First-principles data

* WMo (Pmm2, no. 25), -1.2% uniaxial strain parallel to [010]: EAM (force field) average volume per atom 16 Å^3/atom
* TaPtTe4 (P2/m, no. 10), 6 GPa: PBE+D3(BJ) average volume per atom 24 Å^3/atom
* TaVMoSi6 (P2, no. 3): PET-MAD-S 1.6 (machine-learned potential) heat of formation -0.4 eV atom⁻¹
* hcp Ag, (0001) biaxial strain, ε = -1.2%: DFT-PBE average DOS within approximately ±0.2 eV of the Fermi level 0.289 states/eV per atom, average Fermi velocity 13.33 10⁵ m/s, ⟨σ∥⟩ (tension positive) -2.090 GPa